Calculated properties

Calculations on the reaction Mo(CO)6 → Mo(CO)5* + CO at a full inhibitor layer of 1,3-dimethylimidazol-2-ylidene (bound by IMe → IMe*; 0.9 per nm²) on amorphous Al2O3 with 7.2 OH/nm² (1.11 nm² cell, gas at 10 Pa) with transition-state theory on rev-vdW-DF2//r²SCAN+rVV10 (remark: not checked against measurements; one patch of a glass that a learned potential made; the slab has a lower form; with estimated vibrations) yield a log10 of the net rate per site in s⁻¹ at 150 °C, ignoring competing reactions of -5.7, a log10 of the net rate per site in s⁻¹ at 250 °C, ignoring competing reactions of -4.6 and a log10 of the net rate per site in s⁻¹ at 350 °C, ignoring competing reactions of -3.8.
With DFT-LDA, we obtain for a superlattice of alternating rutile TiO2 and ZrO2 layers in the (001) orientation (3 and 3 cation planes in turn, stress-free, space group Amm2, the ideal rutile cell's axes a ≤ b, single domain at 0 K and fixed strain) (remark: the same calculation in r2SCAN+rVV10 missed its lab check; the cell is polar, so this may be a frozen ferroelectric's response; undoped rutile TiO2 comes out much too soft) an out-of-plane dielectric constant between fields of ±1 MV/cm of 67.4, a polarization change ΔP⊥ under 1 MV/cm applied normal to the layers of 5.88 μC cm⁻² and a volumetric energy density on charging to 1 MV cm⁻¹ perpendicular to the layer planes of 2.90 J/cm³.
Calculations on the gas-phase reaction CoCp(cod) + NH3 → Co(NH2)(cod) + CpH (cod: 1,5-cyclooctadiene) with transition-state theory on ωB97M-V//PBE0-D3(BJ) (remark: not checked against measurements; the products need a change of spin; the barrier from the reactants' complex may be much higher) yield a log10 of the pseudo-first-order rate constant in s⁻¹ at 100 Pa of co-reactant and 200 °C of -20.7, a log10 of the pseudo-first-order rate constant in s⁻¹ at 100 Pa of co-reactant and 300 °C of -16.7 and a log10 of the pseudo-first-order rate constant in s⁻¹ at 100 Pa of co-reactant and 400 °C of -13.8.
Calculations on the reaction Ru(tmm)(CO)3 → Ru(tmm)(CO)2* + CO (Ru(tmm)(CO)3 = tricarbonyl(trimethylenemethane)ruthenium) at a full inhibitor layer of HCOOH (bound by HCOOH + OH* → CHO2* + H2O; 1.4 per nm²), less one molecule per cell, on methylated a-SiO2 representing SiOCH, with surface densities of 2.8 nm⁻² for Si-CH3 and 1.4 nm⁻² for OH (1.45 nm² cell, gas at 10 Pa) with transition-state theory on HSE06-D3(BJ)//r²SCAN+rVV10 (remark: not checked against measurements; an unconfirmed saddle; one patch of a glass that a learned potential made; the slab may have a lower form; with estimated vibrations) yield an Arrhenius activation energy at 250 °C, relative to the adsorbed state of 1.79 eV, a log10 of the rate constant from the adsorbed state in s⁻¹ at 250 °C of -4.2, a log10(k_rev/s⁻¹) at 250 °C of 8.9 and a log10 of the reaction probability at 250 °C of -17.1.
With CCSD(T)//ωB97X-D3(BJ), we obtain for gaseous SiMe3(iPr) (name: isopropyltrimethylsilane) (remark: not checked against measurements) a vertical ionization potential of 9.67 eV and an adiabatic IE of 8.61 eV.
Calculations on an O atom (bonded to 3 In and 1 Ga; 2.86 Å from the defect) at an O vacancy holding one H (charge +1; as H on metal; the missing O was bonded to 2 In and 1 Ga; nearest metals Ga at 1.6 Å, In at 2.2 Å, In at 2.6 Å, In at 3.2 Å and In at 3.6 Å) in amorphous In-Ga-Zn oxide (In:Ga:Zn = 3:1:1) with r2SCAN meta-GGA (remark: such values missed their lab check; a learned potential made the glass) yield a ¹⁷O C_Q of -1.86 MHz and an EFG tensor asymmetry of 0.25.
Calculations on an In atom (bonded to 6 O at 2.11 to 2.28 Å) in amorphous 2:1:1 indium-gallium-zinc oxide (defect-free, quenched sample 1) with r2SCAN meta-GGA (remark: such values missed their lab check, which had only other elements; a learned potential made the glass) yield a nuclear quadrupole interaction constant C_Q(¹¹⁵In) of 211 MHz and an EFG tensor asymmetry of 0.88.
With r²SCAN+rVV10, we obtain for a 4-atom Mo cluster on TiN(111), with a full layer of O in the places of the next N, and H on one O in three (lowest flat-lying form) (remark: an idealized termination) a d_min(Mo-Mo) in the cluster of 2.26 angstrom, a shortest bond length to surface O of 2.06 angstrom, a Bader charge transfer from the cluster to the support (positive when the cluster loses electrons) of 1.51 e, a total Hirshfeld spin moment of the cluster of 1.8 μB and an adhesion energy relative to the free cluster frozen in its supported geometry (positive = bound) of 3.58 eV.
Calculations on a (111) superlattice of rock-salt MgO and CaO (1 and 1 cation planes in turn, stress-free, space group R-3m, pseudocubic axes a ≤ b ≤ c, single domain at 0 K and fixed strain) with r²SCAN+rVV10 with PBEsol's Born charges and ε∞ (remark: not checked against measurements; r2SCAN+rVV10 misses the rise in permittivity seen in real (Be,Mg)O films) yield an out-of-plane dielectric constant between fields of ±1 MV/cm of 12.5, a polarization change ΔP⊥ under 1 MV/cm applied normal to the layers of 1.02 μC cm⁻² and a volumetric energy density on charging to 1 MV cm⁻¹ perpendicular to the layer planes of 0.51 J/cm³.
With HSE06 on r²SCAN geometries, we obtain for a Ga atom (with a share of the trapped electrons; neighbours O at 1.85, 1.87 and 1.97 Å; nearest metal Ga at 2.97 Å; 1.62 Å from the defect) at an O vacancy (charge 0; the missing O was bonded to 2 In and 1 Ga; nearest metals Ga at 1.6 Å, In at 2.0 Å, In at 2.2 Å, Ga at 3.0 Å and In at 3.5 Å) in amorphous ternary oxide containing indium and gallium in a mole ratio of 3 to 1 (remark: such values missed their lab check; a learned potential made the glass) a C_Q (e²qQ/h) of ⁷¹Ga of 15.9 MHz and an EFG tensor asymmetry of 0.47.
Calculations on slip by 1/2[1-10] on the (111) plane in Si (No. 227) (in the shuffle set, under 3% tensile strain along the plane's normal, counting the work against that constant stress) with r2SCAN meta-GGA (remark: not checked against measurements) yield a γ_usf with in-plane atomic positions held fixed and relaxation along the plane normal of 1845 mJ/m², a normalised shear displacement at the peak of the γ-line, out-of-plane relaxation only of 0.5 and an ideal shear strength (atoms relaxed only normal to the slip plane) of 16.18 GPa.
With LAK, we obtain for LiSrGe2 (Pnma) (r2SCAN structure, axes b < a < c) a mean Fermi velocity vF of 6.52 ×10⁵ m/s.
Calculations on an O atom (bonded to 2 In and 2 Ga; 2.71 Å from the defect) at an O vacancy (charge 0; the missing O was bonded to 1 In and 2 Ga; nearest metals Ga at 1.2 Å, In at 1.9 Å, Ga at 2.1 Å, Ga at 3.3 Å and Zn at 3.4 Å) in amorphous In-Ga-Zn oxide (In:Ga:Zn = 2:1:2) with r2SCAN meta-GGA (remark: such values missed their lab check; a learned potential made the glass; it may ionize in a larger cell) yield a ¹⁷O C_Q of -2.99 MHz and an EFG tensor asymmetry of 0.79.
With PBEsol (partly with r²SCAN force constants) + T-matrix and Boltzmann transport, we obtain for P substituting for O (P_O) in GaInO4Zn (No. 160) (ordered model, (3 Ga + 1 Zn)-coordinated O site, charge +1, P relaxed off the site, no free-carrier scattering, 1e20 defects/cm³, averaged over directions) (remark: the same calculation in r2SCAN missed its lab check on dopants that give free carriers; the real, disordered material conducts heat much less well) a LTC at 300 K with the defect modelled solely by its mass difference ΔM of 23.1 W/(m·K).
Calculations on C substituting for O (C_O) in cuprite Cu2O with r²SCAN with HSE06 band edges (remark: such peaks were too low in GaN) yield a vertical emission energy for radiative hole capture by the -1 state of 1.19 eV.
With PBE0-D3(BJ)//ωB97X-D3(BJ), we obtain for the gas-phase ion-pair formation e⁻ + Hf(MeCp)Me(OMe) → HfMe(OMe)⁺ + MeCp⁻ + e⁻ (remark: not checked against measurements) a 0 K thermochemical threshold energy of 8.91 eV.
With r²SCAN+rVV10, we obtain for the reaction [C4H7O]* + Hf(NMe2)4 → NMe2* + [C4H7O]Hf(NMe2)3* (Hf(NMe2)4 = tetrakis(dimethylamido)hafnium) at a full inhibitor layer of butanal (bound by butanal → C4H7O* + ½ H2; 3.8 per nm²), less one molecule per cell, on bare Ru(0001) (1.57 nm² cell) (remark: not checked against measurements; from a constrained structure, not a true saddle) an apparent barrier (transition state vs. separated reactants) of -0.53 eV and an activation barrier from the adsorbed state of 0.63 eV.
Calculations on Cu at the coincidence interface of Ir(111) with β-Si3N4(0001) (one solute atom per 1.60 nm², matched at 25:3 surface cells, rotated by 30°, Si3N4 strained by 3.2% and 3.2%) with r2SCAN meta-GGA (remark: not checked against measurements; an idealized interface, with no sites tried inside the Si3N4) yield a solute segregation energy to the lowest-energy site from a substitutional site in bulk Ir (negative if bound) of -0.79 eV.
With PBE0-D3(BJ)/SMD//B3LYP-D4, we obtain for the aqueous reaction in which HF breaks the Ge-Ge bond of the Ge model cluster GeH(GeH3)F-GeH3 (3 further explicit waters, etchant at 1 mol/L, an alternative to the lowest path found, direct path with no adduct) (remark: this method missed its lab check; ωB97M-V's barriers for Ge and SiGe are far above those from measured etch rates) a ΔG‡(25 °C, largest rise from reactants or any earlier minimum) of 151.4 kJ mol⁻¹.
With rev-vdW-DF2, we obtain for the reaction of adsorbed MoO(NH)Cl4 with adsorbed H to produce adsorbed MoO(NH)Cl3 and HCl on the Mo/N-terminated (001) surface of β-Mo2N (remark: this method puts whole depositions too far uphill) a ΔE_rxn (species adsorbed separately) of -0.50 eV.
With optB88-vdW//rev-vdW-DF2, we obtain for the surface dissociation step SiH2I2* + * → SiHI2* + H* on Co/Si-terminated CoSi(100) (remark: the same calculation in rev-vdW-DF2 missed its lab check; it probably has a faster way to split; an earlier saddle may be higher) a transition-state energy relative to the gas-phase reactant of -1.84 eV.
With PBEsol on r²SCAN+rVV10 geometries, we obtain for an O vacancy at the 180° domain wall on (010) in polar orthorhombic (Pca2₁) Hf0.5Zr0.5O2 (with the tetragonal pattern kept and the polar layers in register, cations ordered in planes that alternate along c, charge +1, defect at (0.25, 0.75, 0.25) of the non-polar parent's cell, 3-fold O site, one defect per 53 Å² of wall) (remark: not checked against measurements; uncorrected for its images' field, which can attract the wall) a magnitude of the defect energy difference between the two domains of 0.024 eV.
Calculations on the gas-phase dissociation HfCp2Br → HfCp2 + Br with B2GP-PLYP-D3(BJ)//ωB97X-D3(BJ) (remark: not checked against measurements; a ground state's spin is unsure) yield a bond dissociation energy (BDE) at 0 K of 4.91 eV.
Calculations on copper interstitial in amorphous MgSiO3 (charge -1, mean over cells' lowest sites) with r2SCAN meta-GGA (remark: a learned potential made the glass) yield a Bader effective charge of Cu, positive for electron loss of -0.28 e and a total magnetic moment of 0 μB.
With ωB97M-V/SMD//B3LYP-D4 with no outer waters, we obtain for aqueous [RuO2F2(OH)]⁻ (trigonal bipyramidal, triplet) a min. Ru-F Wiberg bond order (WBO) of 0.40, a highest ruthenium–fluorine Wiberg bond order of 0.41, a Ru–oxo Wiberg bond index of 1.48 and a Wiberg bond index (WBI) between Ru and the hydroxo ligand of 0.68.
Calculations on the cleavage of the Si–N bond of the silicon nitride cluster model Si(NH2)F2-NH2 by H3PO4 in aqueous solution (3 further explicit waters, etchant at 1 mol/L, associative path) with LC-ωPBE-D3(BJ)/SMD//B3LYP-D4 (remark: this method missed its lab check) yield a ΔG of the reactant complex vs. separated reactants (25 °C) of 20.0 kJ mol⁻¹, a free energy of TS1 (Si–O formation with H transfer) relative to the isolated reactants at 25 °C of 25.9 kJ mol⁻¹, a free-energy difference at 25 °C (first intermediate, an adduct, minus separated reactants) of 22.2 kJ mol⁻¹, a second-intermediate free energy referenced to the free reactants (adduct, 25 °C) of -34.3 kJ mol⁻¹, a Gibbs free energy of the third intermediate (adduct) relative to the separated reactants at 25 °C of -37.8 kJ mol⁻¹ and a TS3 free energy referenced to the free reactants (H transfer, 25 °C) of -22.7 kJ mol⁻¹.
Calculations on vanadium substituting for Zn in wurtzite OZn with r2SCAN meta-GGA yield a number of unpaired electrons (q = +3) of 0.0, a number of unpaired electrons (q = +2) of 1, a number of unpaired electrons (q = +1) of 2, a m_loc(V), q = +2, PAW-sphere projection of 0.96 μB and a m_loc(V), q = +1, PAW-sphere projection of 1.82 μB.
With DFT (PBEsol), we obtain for wurtzite ZnO containing 16.7 at.% magnesium relative to total cations ((0001) film at -2% biaxial strain, one quasi-random Zn40Mg8O48 cell, uniform polarization reversal through the layered hexagonal structure) (remark: not checked against measurements) a ferroelectric switching barrier of 318.1 meV per formula unit and a ΔE(reversed − initial), same dopant site occupancy of -0.1 meV per formula unit.
With optB88-vdW on rev-vdW-DF2 geometries, we obtain for an ordered monolayer of the carboxylic acid C11H5F17O2 (R-COOH → RCOO* + ½ H2, R = 1H,1H,2H,2H-perfluorodecyl) on adsorbate-free Cu(111) surface (2.6 molecules per nm², 1 per cell) (remark: not checked against measurements) a monolayer formation energy per molecule from the uncoated substrate and the vapor (negative values favorable) of -1.55 eV.
With RPBE//rev-vdW-DF2, we obtain for the reaction RhF2* + H* → RhF* + HF* on the Rh(111) surface (remark: the saddle is only one stage's, and another may be higher; DFT didn't follow the whole path) an activation energy relative to the separately adsorbed reactants of 0.84 eV.
With transition-state theory on PBEsol with r²SCAN+rVV10's prefactor, we obtain for a Si adatom on bare AlN(10-10) (remark: the same calculation in r2SCAN+rVV10 missed its lab check on barriers) an adatom hop rate per path along the easy diffusion direction at 25 °C of 7.7e+08 s⁻¹, an adatom hop rate per path along the easy diffusion direction at 100 °C of 4.4e+09 s⁻¹, an adatom hop rate per path along the easy diffusion direction at 250 °C of 3.1e+10 s⁻¹ and an adatom hop rate per path along the easy diffusion direction at 400 °C of 9.3e+10 s⁻¹.
With RPBE + transition-state theory with r²SCAN vibrations, we obtain for AlZr3 (No. 221) (stoichiometric crystal) (remark: the same calculation in r2SCAN missed its lab check on diffusion in compounds; leaves out a mechanism that could be faster; a lower path may exist) a -d ln D/d(1/kBT) at 300 °C, D being the net-transport (not tracer) diffusivity of Zr of 2.96 eV, a log10 D_Zr (cm²/s) at 100 °C, net transport, not tracer of -40.5, a log10 D_Zr (cm²/s) at 300 °C, net transport, not tracer of -26.6 and a log10 D_Zr (cm²/s) at 400 °C, net transport, not tracer of -22.7.